Task: estimate the r²SCAN+rVV10 result for a C atom (bonded to 3 F and C; one of 2 alike) of intact adsorbed hexafluoroacetylacetone (enol) on bare Cu(100) surface (θ = 0.99 nm⁻²).
Answer: carbon–fluorine bond length 1.35 Å, bonded C–C distance 1.51 Å and vertical offset Δz from the highest non-H atom of the pre-adsorption surface 2.9 Å